Simulation summary

Q: What does HSE give for a (001) film of RhSb (about 10 Å thick, with As for the outermost Sb)?
A: The calculated bandgap is 0.0 eV.

Q: What does r²SCAN give for WPd4Au(110) surface (space group Pmmm) (4.5 Å thick)?
A: The electron work function is 5.0 eV.

Task: estimate the r2SCAN+SOC result for Sc2Ir5P2 (space group P4/mmm).
Answer: density of electronic states g(E) within roughly 0.4 eV on either side of the Fermi level 0.349 states/eV per atom

Q: What does WC give for an isolated sheet of ZrS2Br2?
A: The electron affinity χ is 4.6 eV.

Q: What does GGA-PBEsol give for Ca3LaGe2 (space group Pmc21)?
A: The average volume per atom is 28 Å^3/atom.

Q: What does vdW-DF3-opt1 give for TaNb5Mo6(001) surface (space group Immm) (20.3 Å thick)?
A: The electron work function is 4.7 eV.

Task: estimate the rMS-RPBEl result for a film, in (110) orientation, of In2Te (thickness of about 12 Å, with substitution of the outermost In by Tl).
Answer: calculated bandgap 0.0 eV

Task: estimate the r2SCAN+SOC result for Sn_Te^{0} (3-fold site) in SnSTe (space group R3m) (periodic cell with 24 atoms).
Answer: density of electronic states g(E) within roughly 0.4 eV on either side of the Fermi level 0.335 states/eV per atom